Calculated properties

crystal & symmetry & theory & result & experiment \\
\hline
BaPa$_{2}$N$_{4}$ & Fd$\bar{3}$m & r2SCAN shifted to the HSE06 gap & refractive index in the long-wavelength limit 2.53; high-frequency dielectric constant ε$_{∞}$ 6.42; refractive index at a wavelength of 589 nm 2.68; Abbe coefficient 13; direct absorption edge (α = 1 μm⁻¹) 3.65 eV; calculated offset of the absorption onset above the band gap 0.22 eV & - \\
Ba$_{2}$NiFe$_{10}$Sn$_{2}$O$_{22}$ & P$\bar{3}$m1 & r2SCAN+U shifted to the HSE06 gap & refractive index in the long-wavelength limit 2.14; high-frequency dielectric constant ε$_{∞}$ 4.58; refractive index at a wavelength of 589 nm 2.23; birefringence in the long-wavelength limit 0.075; 589 nm birefringence 0.086; direct absorption edge (α = 1 μm⁻¹) 3.32 eV & - \\
AgBIF$_{4}$ & C2/m & r2SCAN+rVV10 shifted to the HSE06 gap & refractive index in the long-wavelength limit 2.57; high-frequency dielectric constant ε$_{∞}$ 6.63; refractive index at a wavelength of 589 nm 2.27; birefringence in the long-wavelength limit 2.107; 589 nm birefringence 1.573; direct absorption edge (α = 1 μm⁻¹) 1.35 eV & - \\
Sr6N2Po3 & I4/mmm & r2SCAN+rVV10 shifted to the HSE06 gap & refractive index in the long-wavelength limit 2.52; high-frequency dielectric constant ε$_{∞}$ 6.35; refractive index at a wavelength of 589 nm 2.72; birefringence in the long-wavelength limit 0.150; 589 nm birefringence 0.074; direct absorption edge (α = 1 μm⁻¹) 1.48 eV & - \\
Mg$_{2}$ZnBN$_{3}$ & P6$_{3}$/mmc & r2SCAN shifted to the HSE06 gap & refractive index in the long-wavelength limit 2.03; high-frequency dielectric constant ε$_{∞}$ 4.11; refractive index at a wavelength of 589 nm 2.24; birefringence in the long-wavelength limit 0.060; 589 nm birefringence 0.174; direct absorption edge (α = 1 μm⁻¹) 2.11 eV & - \\
FrAuH$_{2}$ & R$\bar{3}$m & r2SCAN+rVV10 shifted to the HSE06 gap & refractive index in the long-wavelength limit 2.00; high-frequency dielectric constant ε$_{∞}$ 4.02; refractive index at a wavelength of 589 nm 2.08; birefringence in the long-wavelength limit 0.046; 589 nm birefringence 0.041; Abbe coefficient 19 & - \\
Li3CuAl2O6 & C2/m & r2SCAN shifted to the HSE06 gap & refractive index in the long-wavelength limit 1.98; high-frequency dielectric constant ε$_{∞}$ 3.91; refractive index at a wavelength of 589 nm 2.09; birefringence in the long-wavelength limit 0.165; 589 nm birefringence 0.213; Abbe coefficient 10 & - \\
C$_{15}$H$_{11}$ClO$_{4}$ & P2$_{1}$ & r2SCAN+rVV10 shifted to the HSE06 gap & refractive index in the long-wavelength limit 1.81; high-frequency dielectric constant ε$_{∞}$ 3.27; refractive index at a wavelength of 589 nm 1.87; birefringence in the long-wavelength limit 0.363; 589 nm birefringence 0.430; Abbe coefficient 17 & - \\
PuSe$_{2}$Br$_{2}$ & P$\bar{1}$ & r2SCAN+rVV10 shifted to the HSE06 gap & refractive index in the long-wavelength limit 2.62; high-frequency dielectric constant ε$_{∞}$ 6.88; refractive index at a wavelength of 589 nm 2.12; birefringence in the long-wavelength limit 0.308; 589 nm birefringence 0.472; direct absorption edge (α = 1 μm⁻¹) 1.04 eV & - \\
Tl$_{6}$PbBr$_{8}$ & R$\bar{3}$ & r2SCAN shifted to the HSE06 gap+SOC & refractive index in the long-wavelength limit 2.27; high-frequency dielectric constant ε$_{∞}$ 5.15; refractive index at a wavelength of 589 nm 2.43; birefringence in the long-wavelength limit 0.007; 589 nm birefringence 0.016; Abbe coefficient 9.6 & - \\
K3Y2BiS6 & C2/m & r2SCAN shifted to the HSE06 gap+SOC & refractive index in the long-wavelength limit 2.34; high-frequency dielectric constant ε$_{∞}$ 5.49; refractive index at a wavelength of 589 nm 2.51; birefringence in the long-wavelength limit 0.164; 589 nm birefringence 0.218; Abbe coefficient 9.5 & - \\
SnSi2Te6 & C2/c & r2SCAN+rVV10 shifted to the HSE06 gap & refractive index in the long-wavelength limit 3.92; high-frequency dielectric constant ε$_{∞}$ 15.4; refractive index at a wavelength of 589 nm 4.02; birefringence in the long-wavelength limit 0.745; 589 nm birefringence 0.690; direct absorption edge (α = 1 μm⁻¹) 0.89 eV & - \\
MnPt$_{2}$Se$_{6}$ & C2/m & r2SCAN+rVV10 shifted to the HSE06 gap & refractive index in the long-wavelength limit 4.25; high-frequency dielectric constant ε$_{∞}$ 18.1; refractive index at a wavelength of 589 nm 3.89; birefringence in the long-wavelength limit 0.651; 589 nm birefringence 0.932; direct absorption edge (α = 1 μm⁻¹) 0.69 eV & - \\
PbTe & P6$_{3}$/mmc & r2SCAN+rVV10 shifted to the HSE06 gap & refractive index in the long-wavelength limit 3.55; high-frequency dielectric constant ε$_{∞}$ 12.6; refractive index at a wavelength of 589 nm 5.84; birefringence in the long-wavelength limit 0.996; 589 nm birefringence 3.580; direct absorption edge (α = 1 μm⁻¹) 1.53 eV & PbTe (Fm-3m): refractive index 5.8, electronic permittivity 34.3 (8e+18 carriers per cm³, 300 K, p-type, infrared reflectivity) \\
CsNpV$_{2}$O$_{8}$ & C2/m & r2SCAN shifted to the HSE06 gap & refractive index in the long-wavelength limit 1.89; high-frequency dielectric constant ε$_{∞}$ 3.57; refractive index at a wavelength of 589 nm 1.97; birefringence in the long-wavelength limit 0.029; 589 nm birefringence 0.059; direct absorption edge (α = 1 μm⁻¹) 2.61 eV & - \\
Bi$_{2}$AlSe$_{4}$Br & C2/m & r2SCAN shifted to the HSE06 gap+SOC & refractive index in the long-wavelength limit 3.28; high-frequency dielectric constant ε$_{∞}$ 10.8; refractive index at a wavelength of 589 nm 4.11; birefringence in the long-wavelength limit 0.308; 589 nm birefringence 0.612; direct absorption edge (α = 1 μm⁻¹) 1.77 eV & - \\
PaO$_{2}$Cl & Cmcm & r2SCAN+rVV10 shifted to the HSE06 gap & refractive index in the long-wavelength limit 2.01; high-frequency dielectric constant ε$_{∞}$ 4.05; refractive index at a wavelength of 589 nm 2.07; birefringence in the long-wavelength limit 0.103; 589 nm birefringence 0.114; Abbe coefficient 26 & - \\
NaPbVF$_{6}$ & P$\bar{3}$1c & r2SCAN+U shifted to the HSE06 gap & refractive index in the long-wavelength limit 1.56; high-frequency dielectric constant ε$_{∞}$ 2.43; refractive index at a wavelength of 589 nm 1.57; birefringence in the long-wavelength limit 0.006; 589 nm birefringence 0.006; Abbe coefficient 49 & - \\
Cs$_{2}$LiLaAt$_{6}$ & Fm$\bar{3}$m & r2SCAN+rVV10 shifted to the HSE06 gap & refractive index in the long-wavelength limit 2.06; high-frequency dielectric constant ε$_{∞}$ 4.23; refractive index at a wavelength of 589 nm 2.16; Abbe coefficient 13; direct absorption edge (α = 1 μm⁻¹) 3.65 eV; calculated offset of the absorption onset above the band gap 0.07 eV & - \\
NaTlCa$_{2}$Cl$_{6}$ & R3 & r2SCAN+rVV10 shifted to the HSE06 gap & refractive index in the long-wavelength limit 1.73; high-frequency dielectric constant ε$_{∞}$ 3.01; refractive index at a wavelength of 589 nm 1.77; birefringence in the long-wavelength limit 0.021; 589 nm birefringence 0.022; Abbe coefficient 34 & - \\
RbCuVCl$_{6}$ & C2 & r2SCAN+U+rVV10 shifted to the HSE06 gap & refractive index in the long-wavelength limit 1.78; high-frequency dielectric constant ε$_{∞}$ 3.18; refractive index at a wavelength of 589 nm 1.85; birefringence in the long-wavelength limit 0.144; 589 nm birefringence 0.192; direct absorption edge (α = 1 μm⁻¹) 2.62 eV & - \\
CsRb$_{2}$PaO$_{4}$ & C2/m & r2SCAN shifted to the HSE06 gap & refractive index in the long-wavelength limit 1.81; high-frequency dielectric constant ε$_{∞}$ 3.28; refractive index at a wavelength of 589 nm 1.84; birefringence in the long-wavelength limit 0.115; 589 nm birefringence 0.125; Abbe coefficient 35 & - \\
K$_{2}$SmBiSe$_{4}$ & P2/m & r2SCAN+rVV10 shifted to the HSE06 gap & refractive index in the long-wavelength limit 2.61; high-frequency dielectric constant ε$_{∞}$ 6.80; refractive index at a wavelength of 589 nm 2.89; birefringence in the long-wavelength limit 0.235; 589 nm birefringence 0.373; direct absorption edge (α = 1 μm⁻¹) 2.73 eV & - \\
Rb$_{2}$OsCl$_{4}$F$_{2}$ & I4/mmm & r2SCAN+rVV10 shifted to the HSE06 gap & refractive index in the long-wavelength limit 1.74; high-frequency dielectric constant ε$_{∞}$ 3.03; refractive index at a wavelength of 589 nm 1.77; birefringence in the long-wavelength limit 0.107; 589 nm birefringence 0.118; direct absorption edge (α = 1 μm⁻¹) 3.23 eV & - \\